Simulation summary

compound & space group & functional & hole mass (along b) [m_e] & hole mass (at 15° from c) [m_e] & hole mass (at 15° from the normal to the bc plane) [m_e] \\
\hline
RaHgF$_{4}$ & C2/c, No. 15 & r2SCAN & 3.7 & 4.3 & 7.8 \\